DFT results

At the r2SCAN+U level, NiInO3 (space group R3) shows a formation energy of -1.39 eV per atom. According to r2SCAN+rVV10, CsEuMgF6 (space group Imma, #74) has a formation energy of -3.74 eV per atom. According to r2SCAN, Mn20Al3C6 (space group Fm-3m, #225) has a formation energy of -0.03 eV per atom. According to PBEsol, Nb2PdSn2 (space group Pbcm) has a formation energy of -0.30 eV per atom. According to r2SCAN, HfNb2C3 (space group P63mc, #186) (without spin polarization) has a formation energy of -0.80 eV per atom. At the r2SCAN level, Y3ScSi3 (space group Pnma, #62) shows a formation energy of -0.84 eV per atom. According to r2SCAN+U, LuCuCo2O4 (space group P-3m1, #164) has a formation energy of -1.95 eV per atom. Experimentally, Ag2Se (P212121) has a formation enthalpy of -37.67 kJ/mol, or -0.1301 eV/atom. At the r2SCAN level, Ag2Se (space group I4/m, #87) shows a formation energy of -0.09 eV per atom. According to r2SCAN+rVV10, MgSnO (space group Pmmm, #47) has a formation energy of -1.96 eV per atom. According to r2SCAN, Al3NbO6 (space group P1, #1) has a formation energy of -3.08 eV per atom. According to r2SCANh, ZrTiF6 (space group Fm-3m, #225) has a formation energy of -3.80 eV per atom. At the r2SCAN level, HfNbSi2 (space group Pmn21, #31) shows a formation energy of -0.73 eV per atom. According to r2SCAN, Ni4Pd13Sn3 (space group P4/mmm, #123) has a formation energy of -0.27 eV per atom. At the r2SCAN+rVV10 level, TaSe (space group P-3m1, #164) shows a formation energy of -0.50 eV per atom. At the r2SCAN level, Hf2Co2Al (space group P4/mbm) shows a formation energy of -0.37 eV per atom. According to r2SCAN+rVV10, Ag4P3 (space group P1, #1) has a formation energy of 0.01 eV per atom.